(110)-oriented Y5Ag surface in P4/mmm, 10.0 Å slab
functional: r2SCAN
theoretical band-gap energy: 0.00 eV

Sc6ZnAl5 in Cmmm
functional: HSE06
theoretical band-gap energy: 0.00 eV

Sr2MgBiP in Cmc2_1
functional: HSE06
theoretical band-gap energy: 0.99 eV

(10-11)-oriented Co2Cu2Al surface in R-3m, 8.8 Å slab
functional: r2SCAN
theoretical band-gap energy: 0.00 eV

B2 LaIn
functional: LAK
theoretical band-gap energy: 0.00 eV

V2Fe4Ni5Pt in I4mm
functional: r2SCAN
theoretical band-gap energy: 0.00 eV

HfSiC2 in Pmc2_1
functional: OFR2
theoretical band-gap energy: 0.36 eV

spinel Sn3N4
functional: GW (G₀W₀@r2SCAN)
theoretical band-gap energy: 1.67 eV
expt.: band gap = 1.55 eV (γ, spinel)

(11-20)-oriented MnPtAl surface in P6_3/mmc, 8.6 Å slab
functional: BEEF-vdW
theoretical band-gap energy: 0.00 eV

Ti2GeO6 in C222
functional: GW (G₀W₀@PBE)
theoretical band-gap energy: 6.30 eV

K2N2F in C2/m
functional: PBEsol
theoretical band-gap energy: 0.00 eV

Pd2CuIn3 in P4/mmm
functional: HSEsol
theoretical band-gap energy: 0.00 eV

Pd5Au2Zn2 in C2/m
functional: HSE06
theoretical band-gap energy: 0.00 eV

(10-10)-oriented Fe3As surface in P6_3/mmc, 8.7 Å slab
functional: PBEsol
theoretical band-gap energy: 0.00 eV

LaPd4Sn6, (001) film, about 10 Å thick (on the ordered crystal's own axes)
functional: PBEsol+DMFT
theoretical band-gap energy: 0.00 eV

(100)-oriented MgPb4Se5 surface in C2/m, 12.2 Å slab
functional: WC
theoretical band-gap energy: 1.05 eV

(100)-oriented La3Pd surface in Pnma, 3.6 Å slab
functional: HSE06
theoretical band-gap energy: 0.00 eV

Rh2Ni in Pmmn
functional: HSE06
theoretical band-gap energy: 0.00 eV

Cu3GeO4 in Pmn21
functional: HSE12
remark: doubtful
theoretical band-gap energy: 0.98 eV

perovskite NaFeF3
functional: HISS
theoretical band-gap energy: 4.77 eV

Sr2Cu2Zn in Immm
functional: HISS
theoretical band-gap energy: 0.00 eV

AgPbTeF in P4/nmm
functional: HSE12
theoretical band-gap energy: 1.69 eV

(100)-oriented Nb6PtGa surface in I4/mmm, 9.5 Å slab
functional: HSE06
theoretical band-gap energy: 0.00 eV

Hf2Ti2C3N in R-3m
functional: HSE06
theoretical band-gap energy: 0.00 eV

Pb3Sn2S4Se in I4mm
functional: LDA
theoretical band-gap energy: 0.00 eV

NiAsO4 in I4_1md
functional: HISS
theoretical band-gap energy: 2.01 eV

Mn2FeRuNi2Ga2 in P-4m2
functional: LDA
theoretical band-gap energy: 0.00 eV

(010)-oriented FeBi2F8 surface in C2/m, 7.3 Å slab
functional: r2SCAN
theoretical band-gap energy: 0.99 eV

TiCoAl in Cmcm, (001) surface, 8.0 Å film
functional: optB86b-vdW
theoretical band-gap energy: 0.00 eV

Ge5Si in C2/m
functional: HSEsol
theoretical band-gap energy: 0.85 eV

Ba2WO3F4 in Cc
functional: HSE06
theoretical band-gap energy: 5.21 eV

(110)-oriented Ba2HgAsBi surface in Cmc2_1, 9.2 Å slab
functional: mTASK
theoretical band-gap energy: 1.24 eV